Task: estimate the r2SCAN result for LaO3Sc (P3m1) (pressurized to 1.5 GPa).
Answer: cell parameter a 3.688 Å, c 5.822 Å, mass density 5.614 g cm⁻³, average nearest-neighbor distance ⟨d_NN⟩ 2.192 Å, shortest La–neighbor distance in the first coordination shell 2.341 Å and largest La–ligand distance in the first coordination shell 2.745 Å
Experimentally, LaO3Sc (perovskite, Pnma) at ambient pressure has a density of 5.786 g/cm³ (from unit-cell volume).

Task: estimate the PBEsol result for CuAu-ordered Ga2PAs (P-4m2).
Answer: cell parameter a 3.921 Å, c 5.550 Å, mass density 4.775 g cm⁻³ and average nearest-neighbor distance ⟨d_NN⟩ 2.387 Å

Q: What does PBEsol give for NbO8Ti2W (P2/m) ((010) in-plane biaxial strain of +1%)?
A: The cell parameter a is 4.799 Å, the b is 2.866 Å, the c is 9.604 Å, the mass density is 6.294 g cm⁻³, the average nearest-neighbor distance ⟨d_NN⟩ is 1.978 Å and the shortest O–neighbor distance in the first coordination shell is 1.949 Å.

Task: estimate the rev-vdW-DF2 result for ordered SnS0.5Se0.5 (Pmn21) ((010) in-plane biaxial strain of +2%).
Answer: cell parameter a 4.193 Å, b 11.40 Å, c 4.503 Å, mass density 5.377 g cm⁻³, average nearest-neighbor distance ⟨d_NN⟩ 2.711 Å and shortest Sn–neighbor distance in the first coordination shell 2.639 Å